DFT results

Within LAK on r2SCAN geometries, an O atom (bonded to 2 Ga and 1 Zn; 3.00 Å from the defect) at interstitial H (charge +1; as a hydroxyl; nearest metals In at 2.6 Å, Ga at 2.7 Å, Zn at 2.7 Å, Zn at 2.8 Å and Ga at 3.0 Å) in non-crystalline InGaZnO4 (remark: such values missed their lab check; a learned potential made the glass) is found to have a ¹⁷O quadrupole coupling C_Q (eQV_zz/h) of 4.77 MHz.